## reaction Rh(C2H4)2(acac)(g) + 9/4 HCHO(g) → Rh(s) + 7/2 C2H4(g) + 17/4 CO(g) + 11/4 H2(g), acac: acetylacetonate
rev-vdW-DF2 results
remark: this method missed its lab check, putting depositions too far uphill
electronic reaction energy: 4.59 eV
reaction free energy with each gas at 1 bar (200 °C): -1.29 eV
reaction free energy with each gas at 1 bar (300 °C): -2.34 eV
reaction free energy with each gas at 1 bar (400 °C): -3.38 eV

## reaction Mo((CH3)3CN)2(N(CH3)2)2(g) + 2 BH3(g) → Mo(s) + 2 BH2N(CH3)2(g) + 3 C2H4(g) + 2 HCN(g) + 3 H2(g)
rev-vdW-DF2 results
remark: this method missed its lab check, putting depositions too far uphill
electronic reaction energy: 3.39 eV
reaction free energy with each gas at 1 bar (200 °C): -2.17 eV
reaction free energy with each gas at 1 bar (300 °C): -3.17 eV
reaction free energy with each gas at 1 bar (400 °C): -4.17 eV

## reaction Ru(PhEt)(chd)(g) + 8 O2(g) → Ru(s) + C6H6(g) + 8 CO2(g) + 6 H2(g), PhEt: ethylbenzene, chd: 1,3-cyclohexadiene
r2SCAN+rVV10//rev-vdW-DF2 results
remark: this method missed its lab check, putting depositions too far uphill
electronic reaction energy: -30.55 eV
reaction free energy with each gas at 1 bar (200 °C): -34.89 eV
reaction free energy with each gas at 1 bar (300 °C): -35.60 eV
reaction free energy with each gas at 1 bar (400 °C): -36.33 eV

## reaction Ir(MeCp)(chd)(g) + 9/2 CH3CH2OH(g) → Ir(s) + 9/2 CH3CHO(g) + 6 C2H4(g), chd: 1,3-cyclohexadiene
r2SCAN+rVV10//rev-vdW-DF2 results
remark: this method missed its lab check, putting depositions too far uphill
electronic reaction energy: 5.13 eV
reaction free energy with each gas at 1 bar (200 °C): 0.19 eV
reaction free energy with each gas at 1 bar (300 °C): -0.70 eV
reaction free energy with each gas at 1 bar (400 °C): -1.57 eV